formula, space group, case, functional, remark, result
MnBr₂, No. 125, -, HSE, -, hole effective mass mh* harmonically averaged over directions 1.172 m_e
Au₂Mo₂O₇, No. 2, -, GGA-PBEsol, doubtful, average distance from each atom to its closest neighbor 1.838 Å; b-axis lattice constant 7.109 Å; c lattice constant 8.468 Å
ordered MgSe₀.₁₂₅Te₀.₈₇₅, No. 25, -, r²SCAN0, -, calculated minimum vertical band gap 4.032 eV
Mn₅B₂, No. 15, "+3% [010] uniaxial strain, lateral dimensions fixed", HSE12s, -, calculated band gap Eg 0.00 eV
LuSeCl, No. 59, -, rev-vdW-DF2, -, V/N 27.1 A^3/atom
Ga₄Al₂N₃AsP₂, No. 146, +2.4% (0001) biaxial strain, r²SCAN, -, density of states within about 0.4 eV of the Fermi energy 0.064 states/eV per atom; energy relative to the unstrained structure 13.01 meV atom⁻¹; mean in-plane stress σ∥ (positive = tensile) 5.420 GPa
In2AgAu3Sn3, P3m1, -, vdW-DF-C09, -, V/N 23.5 A^3/atom
Sn₂C₉Si₅, No. 160, -, r²SCAN, doubtful, density of states within about 0.4 eV of the Fermi energy 0.122 states/eV per atom